First-principles data

Calculations on Al3B2P3As2 [R3m] with OFR2 yield a calculated VBM–CBM gap of 0.62 eV.